Computed values

Task: estimate the r²SCAN result for Ru in an interstitial position in C-type dysprosium oxide.
Answer: distance from the Ru atom to its nearest neighbour, O (charge +5) 1.98 Å, distance from the Ru atom to its nearest neighbour, O (charge +4) 1.98 Å, distance from the Ru atom to its nearest neighbour, O (charge +3) 2.11 Å, distance from the Ru atom to its nearest neighbour, O (charge +2) 2.17 Å, distance from the Ru atom to its nearest neighbour, O (charge +1) 2.20 Å and distance from the Ru atom to its nearest neighbour, O (charge 0) 2.39 Å

Task: estimate the DD-RSH-CAM result for Ru on Ce's site in ceria (CeO2) in Fm-3m.
Answer: distance from the Ru atom to its nearest neighbour, O (charge +1) 1.89 Å, displacement of the Ru atom from the lattice site (charge +1) 0.35 Å, distance from the Ru atom to its nearest neighbour, O (charge -1) 1.94 Å, displacement of the Ru atom from the lattice site (charge -1) 1.01 Å, distance from the Ru atom to its nearest neighbour, O (charge -2) 1.94 Å and displacement of the Ru atom from the lattice site (charge -2) 1.01 Å